rev-vdW-DF2 run on MoF6(ads) on NH-precovered Mo(110) with a NH areal density of 5.3 × 10^14 cm⁻², slab cell with a surface area of 1.12 nm² (remark: the layer rearranges into a higher form than its reference, and a lower one may exist) finished: d(F_ads–Mo_surf), shortest = 2.11 Å, length of the longest Mo-F bond within the adsorbed species = 2.08 Å
r²SCAN+rVV10 run on HfF4 adsorbed on bare β-Mo2N(001), coverage 0.69 per nm², intact (remark: the surface is metastable, as it has a lower form) finished: length of the shortest adsorbate-to-surface F-Mo bond = 2.19 Å, largest change in Hf-F bond length on adsorption = 0.145 Å